Calculated properties

Compound, Space group, Functional, Remark, Result
Zr3Pt4Si4, Immm, DFT-PBEsol, -, density of electronic states g(E) within roughly 0.4 eV on either side of the Fermi level 0.342 states/eV per atom; shear modulus (VRH average) 97.30 GPa; polycrystalline Young's modulus (Hill) 251.5 GPa; VRH Poisson's ratio 0.292; longitudinal wave speed c_L in a polycrystal 5.487 km s⁻¹; S-wave velocity of the polycrystalline material 2.973 km s⁻¹
Ge3As2P, C2/m, HSE06+D3(BJ), doubtful: it includes the strain energy of another functional's geometry, E_f 0.0 eV atom⁻¹